Q: What does DFT (LDA) give for the (0001) surface of Co (P6/mmm) (6.4 Å film)?
A: The γ_surf is 3.4 J/m^2.
As measured, Co (Fm-3m) has a mean surface energy of 1.95 J/m² (solid at melting point).

Task: estimate the DFT-HSE06 result for an Al4GaP2Sb3(010) slab (No. 8) (6.2 Å thick).
Answer: γ_surf 0.7 J/m^2

Q: What does DFT-r2SCAN give for BiPb3Ru2 (No. 12) (remark: doubtful: the cell and its end members may not have kept one structure)?
A: The E_mix (ref. RuBi2 and RuPb2, both Pnnm) is 56.71 meV atom⁻¹.

Q: What does DFT-r2SCAN give for a neutral vacant Bi site (Va_Bi) in BiMgPt6 (No. 123) (32-atom simulation cell)?
A: The density of states within about 0.4 eV of the Fermi energy is 0.668 states/eV per atom.

Q: What does DFT-PBEsol give for a substitutional Al impurity at the Sn site (Al_Sn) in LaPtSn (No. 157) (site fraction 1/9)?
A: The density of states within about 0.4 eV of the Fermi energy is 0.342 states/eV per atom.

Q: What does DFT-r2SCAN give for a (101) thin film of CaCoSb2 (thickness: approx. 8 Å, indexing: ordered cell, substitution: Sn for outermost Sb)?
A: The vacuum work function is 3.9 eV.

Q: What does DFT-PBEsol give for a Cd2S5Zn3(100) slab (No. 5) (8.8 Å thick)?
A: The electron affinity (EA) is 4.4 eV.

Q: What does r2SCAN+rVV10 give for the (100) surface of BaCo2B2 (I4/mmm) (12.6 Å film)?
A: The density of states within about 0.2 eV of the Fermi energy is 0.517 states/eV per atom.